First-principles data

optB88-vdW//r2SCAN+rVV10 run on amorphous SiO2 with 4.1 OH/nm², reaction O-H* + benzaldehyde → O-(benzaldehyde·H)*, 1.45 nm² surface unit cell (remark: r2SCAN+rVV10 missed its lab check on barriers; one patch of a glass that a learned potential made; the slab has a lower form) finished: activation barrier relative to the adsorbed state = 1.35 eV, energy of the transition state with respect to the separated reactants = -0.18 eV